First-principles data

Compound	Case	Functional	Remark	Result
HF2⁻-induced Si–N bond scission at the SiF2-NH unit of the silicon nitride model ring SiF2NH(SiH2NH)2 in water	explicit solvation by 3 further H2O, 1 mol dm⁻³ etchant, by an associative mechanism	PBE0-D3(BJ)/SMD//B3LYP-D4	this method missed its lab check; the change with temperature is unreliable; ωB97M-V's Si-N barriers are far below those from measured etch rates	lg(k/s⁻¹) per bond from Eyring theory at 80 °C and c(etchant) = 1 mol/L 0.9
AlCl3 on Ge(100)-(2×1) where every dimer carries one SH on one atom and one H on the other, the SH always on the same side of the row	molecular adsorption, coverage 0.78 nm⁻²	RPBE-D3//r²SCAN+rVV10	not checked against measurements; counts from the monomer, though the vapour can be largely dimers	adsorbate binding energy E_b (more negative = stronger binding) -1.26 eV
La-doped ferroelectric ZrO2 (Pca21, 6.25% cation substitution, 1.56% of O sites vacant for charge compensation) with dopants filling adjacent (001) cation planes one after another	no applied stress, Zr30La2O63 model cell, single-domain crystal, axis convention: 1 the longest axis, 3 parallel to P on the fluorite-referenced branch	DFT (r2SCAN)	not checked against measurements	piezoelectric strain constant d33 -2.4 pm/V; piezoelectric strain constant d31 -3.2 pm/V; piezoelectric strain constant d32 -4.6 pm/V; piezoelectric strain constant d15 -3.5 pm/V; piezoelectric strain constant d24 9.7 pm/V; effective d33,f of a film clamped by its substrate, along c -4.79 pm/V
bilayer ZrSe2 stacked AbC AcB with one layer rotated in plane by 180°	biaxially strained by +4%, stacking written from the bottom layer up, anion sites capitalized	HSE06 on r²SCAN+rVV10 geometries	not checked against measurements	calculated energy band gap 1.61 eV